Calculated properties

Task: estimate the DD-PBE0 on HSE06 geometries result for the complex formed by substitutional La on the Al site and substitutional Zn on the Al site (La$_{\mathrm{Al}}$–Zn$_{\mathrm{Al}}$) in α-Al$_2$O$_3$ (charge 0, spin 1/2, about C1 symmetry, nucleus: Al with 6 O at 1.80 to 1.98 Å, 1.97 Å from the atom with the most spin) (remark: the sign means little, as η is near 1).
Answer: ²⁷Al C$_Q$ 4.14 MHz

Q: What does HSE06-D3(BJ)//r2SCAN+rVV10 give for the reaction F* + H* → HF(g) (recombinative desorption) at two neighbouring top atoms (Si-F and Ge-H) on otherwise H-passivated Si(111) surface (slab model with a 1.15 nm² lateral cell) (remark: not checked against measurements; a state with two lone dangling bonds may have a lower, spin-polarized form)?
A: The energy of reaction to the separated products is 2.91 eV.